Computed values

crystal, space group, case, functional, remark, result
Mo3V2Nb4, No. 164, (0001)-plane biaxial strain: +1%, r2SCAN, -, volume per atom 16 Å^3/atom
CoZnK2H6, No. 164, -, r2SCAN+rVV10, -, net spin moment 0.1 μB/atom
PtPdCaGe2, No. 119, -, r2SCAN+SOC, -, N(E) within ~0.2 eV of EF 0.501 states/eV per atom
MoW4Nb3, No. 123, -, LDA, -, spectral reflectance at 589 nm 55.17 %; real refractive index (589 nm) 3.200; extinction coefficient κ (λ = 589 nm) 3.303; real refractive index (193 nm) 1.005; extinction coefficient κ (λ = 193 nm) 2.815
IrSeF, No. 156, -, r2SCAN+D3(BJ), -, volume per atom 17 Å^3/atom
CH3N3O2S, No. 2, [001] axis strained uniaxially by +2%, rVV10, -, theoretical energy gap 3.8 eV
HfAg3NaTe4, No. 215, [001] axis strained uniaxially by +2.4%, GLLB-SC, -, theoretical energy gap 2.5 eV
InCdZnNaS4, No. 1, "P1 site ordering, fraction of unlike pairs = 80%", MACE-MPA-0 (machine-learned potential), -, volume per atom 25 Å^3/atom
ordered Ba2.5Sr1.5CaZn, No. 107, "I4mm site ordering, fraction of unlike pairs = 53%", r2SCAN, -, enthalpy of formation 0.0 eV/atom
SiAs, No. 58, under 8 GPa pressure, HSE06, -, N(E) within ~0.2 eV of EF 0.115 states/eV per atom
FeCr3Ta2, No. 166, -, r2SCAN, -, theoretical energy gap 0.0 eV
AgLa4Mg3, No. 123, -, SCAN, doubtful: it includes the strain energy of another functional's geometry, enthalpy of formation -0.2 eV/atom
Pd8NbTi, No. 83, -, LDA, -, N(E) within ~0.2 eV of EF 0.923 states/eV per atom
Ba2CaCu2Tl2O8, I4/mmm, +1.6% uniaxial strain along [100], PET-MAD-S 1.6 (machine-learned potential), -, total energy per atom referenced to zero strain 1.500 meV/atom; applied uniaxial stress (σ > 0 for tension) 2.008 GPa
WCr6Si, No. 200, -, HSE06, -, theoretical energy gap 0.0 eV
VKBr6, No. 216, -, PET-OMat-S (machine-learned potential), -, longitudinal wave velocity of the polycrystalline aggregate 1.694 km/s; transverse acoustic velocity vT in polycrystalline form 0.786 km/s; Debye temperature from elastic constants 79.89 K
ordered TiTe1.25S0.75, No. 8, -, r2SCAN+D3(BJ), -, enthalpy of formation -1.1 eV/atom
ordered In0.5Sc0.5N, No. 187, -, SevenNet-0 (machine-learned potential), -, volume per atom 14 Å^3/atom
ordered TiS0.8Se1.2, No. 8, "Cm site ordering, fraction of unlike pairs = 47%", r2SCAN+D3(BJ), -, enthalpy of formation -1.4 eV/atom
Fe3VTa2, No. 166, -, PBEsol, -, N(E) within ~0.2 eV of EF 1.292 states/eV per atom; spin polarisation in the vicinity of the Fermi level -11.90 %; largest local magnetic moment (spin contribution) 0.747 μB; M_orb for the most magnetic atomic species 0.067 μB; G_Hill 97.84 GPa; aggregate Young's modulus Y (VRH) 258.2 GPa
ZnMnLa2As2O2, No. 115, -, TM, -, largest local magnetic moment (spin contribution) 3.655 μB
Ti2NiAl3, R-3m, -, HSE06, -, N(E) within ~0.2 eV of EF 0.575 states/eV per atom; G_Hill 102.8 GPa; aggregate Young's modulus Y (VRH) 247.3 GPa; elastic constant C11 270.8 GPa; elastic constant C12 52.65 GPa; elastic constant C13 78.22 GPa
RuMn, No. 221, keeping the MnFe lattice, PET-OMat-S (machine-learned potential), without LO-TO splitting, highest Γ-point phonon frequency 303 1/cm
La2Pd3PtAgGa3, Cm, -1% biaxial strain in the (001) plane, r2SCAN, doubtful: it relaxed to a cell whose proportions differ from the given one's by over 8%, volume per atom 20 Å^3/atom